DFT results

When a Si dangling bond (backed by two Ge and one Si) with added O near the interface of HfO2/SiO2 on Si0.75Ge0.25(001) strained to Si (Si₀.₇₅Ge₀.₂₅ side of interface 4, the lower (001) face of Si₀.₇₅Ge₀.₂₅ against SiO₂, 0.6 Å in) is calculated with r2SCAN meta-GGA (remark: one site in one model; the site was built around H, so may be tight; a lower structure may be missing; the passivant also bonds to other atoms; not checked against measurements), the passivation reaction energy relative to O₂ molecules, with the Fermi level at Si₀.₇₅Ge₀.₂₅ midgap (negative if exothermic) is -4.94 eV and the passivation reaction energy (negative if exothermic) from H2O, releasing H2 (Fermi level at mid-gap of Si0.75Ge0.25) is -2.45 eV.
When a regular Si-Si bond plus added oxygen in the near-interface region of SiO₂-covered Si(001) (model 3) (1.6 angstroms inside the silicon from interface 1) is calculated with HSE06 hybrid DFT (remark: one site in one model; not checked against measurements), the ΔE_pass (molecular O₂ reference, EF at Si midgap, negative if exothermic) is -4.25 eV and the passivation reaction energy (negative if exothermic) from H2O, releasing H2 (Fermi level at mid-gap of Si) is -1.63 eV.
When an N vacancy with added O near the interface of SiO2 on the polar faces of GaN (1.3 Å into the GaN from its (0001) gallium-face interface with SiO₂ (interface 1)) is calculated with HISS (remark: one site in one model; the defect moves or rebonds away from this site; includes a wider rearrangement of the stack; its rebonding leaves an atom further out short of a bond; not checked against measurements), the passivation reaction energy relative to O₂ molecules, with the Fermi level at GaN midgap (negative if exothermic) is -4.11 eV and the passivation reaction energy (negative if exothermic) from H2O, releasing H2 (Fermi level at mid-gap of GaN) is -1.35 eV.
When a Si dangling bond (backed by three Si, a model of the Pb1 centre) with added O near the interface of Si₄O₅N₂ on (001)-oriented Si (1.1 angstroms inside the silicon from interface 2) is calculated with HSE06 hybrid DFT (remark: one site in one model; the site was built around H, so may be tight; a lower structure may be missing; the passivant also bonds to other atoms; not checked against measurements), the ΔE_pass (molecular O₂ reference, EF at Si midgap, negative if exothermic) is -2.54 eV and the passivation reaction energy (negative if exothermic) from H2O, releasing H2 (Fermi level at mid-gap of Si) is 0.07 eV.
When an N vacancy with added O near the interface of pseudomorphic Al0.25Ga0.75N on GaN(0001) (1.6 Å into the GaN from interface 1, the Ga face, (0001), of GaN against Al0.25Ga0.75N) is calculated with HISS (remark: one site in one model; not checked against measurements), the passivation reaction energy relative to O₂ molecules, with the Fermi level at GaN midgap (negative if exothermic) is -5.62 eV and the passivation reaction energy (negative if exothermic) from H2O, releasing H2 (Fermi level at mid-gap of GaN) is -2.86 eV.